Calculated properties

- SrC2N2S2 (C2/c), -3% biaxial strain in the (001) plane: DFT-r2SCAN direction-averaged hole mass m_h (harmonic mean) 1.778 m₀, E_strained − E_unstrained 7.169 meV/atom, mean in-plane stress (negative in compression) -1.934 GPa
- cadmium indium scandium oxide Cd3InScO6 (R3m): DFT-PBE direction-averaged hole mass m_h (harmonic mean) 1.210 m₀
- zinc gallium aluminum oxide Zn3GaAlO6 (R3m): DFT-PBEsol direction-averaged hole mass m_h (harmonic mean) 1.066 m₀
- lanthanum lutetium sulfide LaLuS3 (P21/m): DFT-PBE (remark: doubtful) direction-averaged hole mass m_h (harmonic mean) 0.690 m₀
- strontium hafnium titanium oxide Sr3HfTi2O9 (P4/mmm): DFT-r2SCAN (remark: doubtful) direction-averaged hole mass m_h (harmonic mean) 1.271 m₀
- TiSiO4 (P2): DFT-r2SCAN (remark: doubtful) direction-averaged hole mass m_h (harmonic mean) 2.438 m₀
- LiOH (P4/nmm), +2% biaxial strain in the (001) plane: rev-vdW-DF2 direction-averaged hole mass m_h (harmonic mean) 1.899 m₀, E_strained − E_unstrained 1.253 meV/atom, mean in-plane stress (negative in compression) 1.473 GPa
- HfSnO4 (P4/mmm), on the lattice of HfTiO4: DFT-r2SCAN direction-averaged hole mass m_h (harmonic mean) 0.858 m₀
- gallium aluminum antimonide GaAl6Sb7 (I-4m2), +1% biaxial strain in the (001) plane, other dimensions held: DFT-PBE direction-averaged hole mass m_h (harmonic mean) 0.148 m₀
- ScNbO4 (Cmmm), -1.2% biaxial strain in the (010) plane: DFT-PBEsol direction-averaged hole mass m_h (harmonic mean) 2.232 m₀
- wurtzite AlN (P63mc), +0.8% uniaxial strain along [0001]: PBEsol+D3 direction-averaged hole mass m_h (harmonic mean) 0.651 m₀, E_strained − E_unstrained 0.679 meV/atom, uniaxial tensile stress (negative in compression) 2.589 GPa
- SnPbGe2Se4 (Pm): DFT (LDA) direction-averaged hole mass m_h (harmonic mean) 0.336 m₀
- K4PbTe3 (I4/mcm): DFT-r2SCAN direction-averaged hole mass m_h (harmonic mean) 0.235 m₀
- vacancy-ordered double perovskite K2TiCl6, -1.6% uniaxial strain along [110]: DFT-PBEsol (remark: doubtful) direction-averaged hole mass m_h (harmonic mean) 1.303 m₀
- strontium lead hafnium oxide SrPbHf2O6 (P4/mmm): DFT-PBEsol (remark: doubtful) direction-averaged hole mass m_h (harmonic mean) 1.528 m₀
- scandium gallium aluminum nitride ScGa2Al2N5 (R3m), at 10 GPa: DFT-PBEsol direction-averaged hole mass m_h (harmonic mean) 0.661 m₀
- SnGe3Se2S2 (Pm), +3% biaxial strain in the (001) plane, other dimensions held: GLLB-SC direction-averaged hole mass m_h (harmonic mean) 0.670 m₀
- Ga5P3As2 (R3m): PW91 direction-averaged hole mass m_h (harmonic mean) 0.138 m₀
- osmium ruthenium arsenide OsRuAs4 (P2/m): DFT-PBE (remark: doubtful) direction-averaged hole mass m_h (harmonic mean) 0.847 m₀
- rhombohedral AlBiO3: SCAN direction-averaged hole mass m_h (harmonic mean) 1.562 m₀
- scandium indium gallium oxide ScIn2GaO6 (R3): DFT-PBE direction-averaged hole mass m_h (harmonic mean) 2.080 m₀
- Ga6Se5S, two-dimensional structure: SCAN (remark: doubtful) direction-averaged hole mass m_h (harmonic mean) 3.277 m₀
- marcasite-type RuP2 (Pnnm): DFT-PBEsol (remark: doubtful) direction-averaged hole mass m_h (harmonic mean) 0.257 m₀
- Ti3SiC4 (P-43m): DFT-r2SCAN direction-averaged hole mass m_h (harmonic mean) 1.317 m₀